Computed values

Sc2FeIr9 (space group P4/mmm); r2SCAN; worst-axis ρ_0λ: 14.1 ×10⁻¹⁶ Ω m²
LaZrFe2Ge2C (space group Cm); r2SCAN; worst-axis ρ_0λ: 46.5 ×10⁻¹⁶ Ω m²
Zr6ZnGa2 (space group P-62m); r2SCAN; worst-axis ρ_0λ: 30.6 ×10⁻¹⁶ Ω m²
In6SnBi2 (space group Amm2); r²SCAN+rVV10; worst-axis ρ_0λ: 19.9 ×10⁻¹⁶ Ω m²
Tb2Pd2In (space group P4/mbm); r2SCAN; worst-axis ρ_0λ: 21.3 ×10⁻¹⁶ Ω m²
WCoPt2 (space group I4/mmm); r2SCAN; worst-axis ρ_0λ: 18.2 ×10⁻¹⁶ Ω m²
NiPdAl2 (space group P4/mmm); r2SCAN; worst-axis ρ_0λ: 8.40 ×10⁻¹⁶ Ω m²
Y4CuZn2Ga (space group R-3m); r2SCAN; worst-axis ρ_0λ: 14.7 ×10⁻¹⁶ Ω m²